[DFT-r2SCAN] YNiSn2 [Cmcm]: electronic DOS at the Fermi energy = 0.41 per eV per atom
[DFT-r2SCAN] Ba2Cr2OSe2F2 [I4/mmm]: electronic DOS at the Fermi energy = 0.081 per eV per atom
[r²SCAN+rVV10] MgSn4Te5 [R-3m]: electronic DOS at the Fermi energy = 0.002 per eV per atom
[DFT-r2SCAN] Ba4Pd4In [P4_2/n]: electronic DOS at the Fermi energy = 0.60 per eV per atom
[DFT-r2SCAN] Ca3Ni7In2 [R-3m]: electronic DOS at the Fermi energy = 0.77 per eV per atom
[DFT-r2SCAN] MgFe6Ge4 [R-3m]: electronic DOS at the Fermi energy = 0.35 per eV per atom
[DFT-r2SCAN] Ca3Hg2In [P4/mmm]: electronic DOS at the Fermi energy = 0.47 per eV per atom
[DFT-r2SCAN] YInAl [P-6m2]: electronic DOS at the Fermi energy = 0.38 per eV per atom